Cu2O(100) with 5.6 bridging OH per 100 Å² (model for the native oxide on copper), reaction O-H* + Hf(OiPr)4 → O-Hf(OiPr)3* + iPrOH (Hf(OiPr)4 = tetraisopropoxohafnium), surface cell area 1.43 nm², p = 10 Pa / transition-state theory on HSE06-D3(BJ)//r²SCAN+rVV10 (remark: r2SCAN+rVV10 missed its lab check on sticking probabilities; crowded by its periodic images) / log10 of the reverse rate constant in s⁻¹ (250 °C): 11.1 / log10 of the reaction probability per collision (250 °C): 0.0
hydroxylated wurtzite ZnO(0001), with 5.6 bridging OH per nm², reaction SiMe3(NMe2) → SiMe3* + NMe2* (SiMe3(NMe2) = (dimethylamino)trimethylsilane), 1.08 nm² cell, gas at 10 Pa / transition-state theory on r²SCAN+rVV10 (remark: this method missed its lab check on sticking probabilities; other bonds change too; the polar slab has an unscreened field; the saddle may be that of another motion) / log10 of the reverse rate constant in s⁻¹ (250 °C): -2.1
clean (110) facet of Mo, reaction Mo(CO)6 → Mo(CO)5* + CO* at a full inhibitor layer of butanethiol (bound by BuSH → C4H9S* + ½ H2; 5.9 per nm²), less one molecule per cell,, surface cell area 1.54 nm², p = 10 Pa / transition-state theory on optB88-vdW//r²SCAN+rVV10 (remark: not checked against measurements; a higher saddle may lie on the way; from a constrained structure, not a true saddle; the inhibitors move aside, over an unknown barrier; with estimated vibrations) / log10 of the reverse rate constant in s⁻¹ (250 °C): 11.4 / log10 of the forward rate per site in s⁻¹, ignoring the reverse reaction (250 °C): 4.2
clean (0001) facet of Co, reaction Ru(tmm)(CO)3 → C7H5O3Ru* + H* (by C-H scission; Ru(tmm)(CO)3 = tricarbonyl(trimethylenemethane)ruthenium) at a full inhibitor layer of acetylacetone (enol) (bound by Hacac → C5H7O2* + ½ H2; 2.7 per nm²), less one molecule per cell,, surface cell area 1.47 nm², p = 10 Pa / transition-state theory on r²SCAN+rVV10 (remark: not checked against measurements; an unconfirmed saddle; no path to this product was searched; the inhibitors move aside, over an unknown barrier; with estimated vibrations) / log10 of the reverse rate constant in s⁻¹ (250 °C): 9.1
amorphous Ta2O5 with 4.7 OH/nm², reaction O-H* + MoF6 → O-MoF5* + HF, surface cell area 1.27 nm², p = 10 Pa / transition-state theory on optB88-vdW//r²SCAN+rVV10 (remark: r2SCAN+rVV10 missed its lab check on sticking probabilities; a lower path may exist; a proton moves first, over the path's highest saddle; one patch of a glass that a learned potential made; other bonds change too; the slab has a lower form) / log10 of the reverse rate constant in s⁻¹ (250 °C): 6.9 / log10 of the reaction probability per collision (250 °C): 0.0
hydroxylated ZrO2(-111) in the monoclinic phase, with 4.5 bridging OH/nm², reaction O-H* + HfCl4 → O-HfCl3* + HCl, surface cell area 1.33 nm², p = 10 Pa / transition-state theory on HSE06-D3(BJ)//r²SCAN+rVV10 (remark: r2SCAN+rVV10 missed its lab check on sticking probabilities; a higher saddle may lie on the way; an unconfirmed saddle; the saddle covers only part of the step; the saddle may be that of another motion; with estimated vibrations) / log10 of the reverse rate constant in s⁻¹ (250 °C): 11.1 / log10 of the reaction probability per collision (250 °C): 0.0
clean (110) facet of W, reaction [C5H7O2]* + MoOCl4 → Cl* + [C5H7O2]MoOCl3* at a full inhibitor layer of acetylacetone (enol) (bound by Hacac → C5H7O2* + ½ H2; 2.7 per nm²), surface cell area 1.48 nm², p = 10 Pa / transition-state theory on optB88-vdW//r²SCAN+rVV10 (remark: not checked against measurements; each molecule is taken to wait as the bound ion; from a constrained structure, not a true saddle; other bonds change too; the top may be a constrained point on the way into the layer; with estimated vibrations) / log10 of the reverse rate constant in s⁻¹ (400 °C): 11.1
clean TiN (100) facet, reaction Ru(dmbd)(CO)3 → Ru(dmbd)(CO)2* + CO* (Ru(dmbd)(CO)3 = tricarbonyl(2,3-dimethylbutadiene)ruthenium) at a full inhibitor layer of trimethoxy(propyl)silane (bound by Si(nPr)(OMe)3 → SiC5H13O2* + CH3O*; 1.7 per nm²), surface cell area 1.78 nm², p = 10 Pa / transition-state theory on r²SCAN+rVV10 (remark: not checked against measurements; an unconfirmed saddle; with estimated vibrations) / log10 of the reverse rate constant in s⁻¹ (250 °C): 6.0
bare Cu(111), reaction [C6H4S]H* + RuO4 → [C6H4S]ORuO2(OH)* at a full inhibitor layer of benzenethiol (bound by PhSH → C6H5S* + ½ H2; 5.4 per nm²), 1.48 nm² cell, gas at 10 Pa / transition-state theory on rev-vdW-DF2//r²SCAN+rVV10 (remark: not checked against measurements; with estimated vibrations) / log10 of the reverse rate constant in s⁻¹ (250 °C): -1.6 / log10 of the reaction probability per collision (250 °C): -5.4
a-Si3N4 with an areal density of 4.3 per nm² for NH2 and 4.3 per nm² for NH, reaction N-H* + PCl3 → N-PCl2* + HCl, surface cell area 1.16 nm², p = 10 Pa / transition-state theory on optB88-vdW//r²SCAN+rVV10 (remark: r2SCAN+rVV10 missed its lab check on sticking probabilities; its edge-sharing tetrahedra may be unusually reactive; one patch of a glass that a learned potential made; the adsorbed by-product has given its proton to another atom; the slab has a lower form) / log10 of the reverse rate constant in s⁻¹ (250 °C): -0.4
amorphous Al2O3 with 7.2 OH/nm², reaction [C2H5O]* + Mo(NtBu)2(NMe2)2 → NMe2* + [C2H5O]Mo(NtBu)2(NMe2) (Mo(NtBu)2(NMe2)2 = bis(tert-butylimido)bis(dimethylamido)molybdenum) at a full inhibitor layer of ethanol (bound by EtOH + OH* → C2H5O* + H2O; 5.4 per nm²), less one molecule per cell,, surface cell area 1.11 nm², p = 10 Pa / transition-state theory on r²SCAN+rVV10 (remark: not checked against measurements; from a constrained structure, not a true saddle; in the adsorbed product the ligand only bridges to the surface; one patch of a glass that a learned potential made; the constraint may raise the top; the slab has a lower form; with estimated vibrations) / log10 of the reverse rate constant in s⁻¹ (250 °C): 7.5
clean (0001) facet of Ru, reaction SiH3(NiPr2) → SiH2(NiPr2)* + H* (SiH3(NiPr2) = (diisopropylamino)silane) at a full inhibitor layer of butanethiol (bound by BuSH → C4H9S* + ½ H2; 5.7 per nm²), less one molecule per cell,, surface cell area 1.57 nm², p = 10 Pa / transition-state theory on rev-vdW-DF2//r²SCAN+rVV10 (remark: not checked against measurements; from a constrained structure, not a true saddle; other bonds change too; the top may be a constrained point on the way into the layer; with estimated vibrations) / log10 of the reverse rate constant in s⁻¹ (250 °C): -2.7
amorphous SiO2 with 4.1 OH/nm², reaction O-H* + Hf(OiPr)4 → O-Hf(OiPr)3* + iPrOH (Hf(OiPr)4 = tetraisopropoxohafnium) at a full inhibitor layer of (dimethylamino)trimethylsilane (bound by SiMe3(NMe2) + H* → SiC3H9* + C2H7N; 2.8 per nm²), less one molecule per cell,, surface cell area 1.45 nm², p = 10 Pa / transition-state theory on rev-vdW-DF2//r²SCAN+rVV10 (remark: not checked against measurements; from a constrained structure, not a true saddle; one patch of a glass that a learned potential made; the slab has a lower form; with estimated vibrations) / log10 of the reverse rate constant in s⁻¹ (250 °C): 6.5 / log10 of the reaction probability per collision (250 °C): -4.5
4H-SiC(0001), with one OH on each top Si atom, reaction O-H* + MoF6 → O-MoF5* + HF, 0.98 nm² cell, gas at 10 Pa / transition-state theory on rev-vdW-DF2//r²SCAN+rVV10 (remark: this method missed its lab check on sticking probabilities; a higher saddle may lie on the way; on the hexagonally stacked one of this polytype's two terraces) / log10 of the reverse rate constant in s⁻¹ (250 °C): 7.9 / log10 of the reaction probability per collision (250 °C): -6.8
amorphous HfO2 with 6.7 OH/nm², reaction [C2H5O]* + Hf(OtBu)4 → OtBu* + [C2H5O]Hf(OtBu)3 (Hf(OtBu)4 = tetrakis(tert-butoxo)hafnium) at a full inhibitor layer of ethanol (bound by EtOH + OH* → C2H5O* + H2O; 5.9 per nm²), surface cell area 1.19 nm², p = 10 Pa / transition-state theory on HSE06-D3(BJ)//r²SCAN+rVV10 (remark: not checked against measurements; from a constrained structure, not a true saddle; in the adsorbed product the ligand only bridges to the surface; one patch of a glass that a learned potential made; the constraint may raise the top; with estimated vibrations) / log10 of the reverse rate constant in s⁻¹ (250 °C): 9.6
amorphous TiO2 with 4.1 OH per nm², reaction O-H* + Hf(NMe2)4 → O-Hf(NMe2)3* + HNMe2 (Hf(NMe2)4 = tetrakis(dimethylamido)hafnium) at a full inhibitor layer of acetic acid (bound by AcOH + OH* → C2H3O2* + H2O; 4.1 per nm²), less one molecule per cell,, 1.46 nm² cell, gas at 10 Pa / transition-state theory on rev-vdW-DF2//r²SCAN+rVV10 (remark: not checked against measurements; from a constrained structure, not a true saddle; one patch of a glass that a learned potential made; with estimated vibrations) / log10 of the reverse rate constant in s⁻¹ (250 °C): 3.5 / log10 of the reaction probability per collision (250 °C): -0.7